LiNbO3-type nickel titanium oxide
functional: HSE06
computed minimum direct energy gap: 4.09 eV

Li₃Cr₂NpS₆ (space group C2/m, No. 12)
functional: HSE06
computed minimum direct energy gap: 1.63 eV

Lu(SeO₃)F (space group P2₁/c, No. 14)
functional: HSE06
computed minimum direct energy gap: 6.05 eV
computed E_g (with SOC): 5.82 eV

Li₃Fe₃O₈ (space group C2/m, No. 12)
functional: HSE06
computed minimum direct energy gap: 2.04 eV

RbCa₂NpO₆ (space group R3, No. 146)
functional: HSE06
computed minimum direct energy gap: 3.30 eV
computed E_g (with SOC): 2.95 eV
computed minimum vertical band gap in the presence of SOC: 2.95 eV

NaInSiS₄ (space group Cmcm, No. 63)
functional: HSE06
computed minimum direct energy gap: 2.74 eV
computed E_g (with SOC): 2.59 eV

K₂PbNiF₆ (space group Pmmn, No. 59)
functional: r²SCAN+U
computed minimum direct energy gap: 4.57 eV
computed E_g (with SOC): 3.95 eV

CaCe(CO3)2F (space group C2/c)
functional: HSE06
computed minimum direct energy gap: 4.70 eV

Cs₄US₄ (space group I4̄2m, No. 121)
functional: HSE06
computed minimum direct energy gap: 2.97 eV

GaTeSe₂ (space group P1, No. 1)
functional: HSE06
computed minimum direct energy gap: 1.65 eV
computed E_g (with SOC): 1.41 eV
computed minimum vertical band gap in the presence of SOC: 1.67 eV

K₂CeMnO₄ (space group P2/m, No. 10)
functional: HSE06
computed minimum direct energy gap: 2.93 eV

Ca₃AsP₂ (space group P6̄2m, No. 189)
functional: HSE06
computed minimum direct energy gap: 1.74 eV
computed E_g (with SOC): 0.86 eV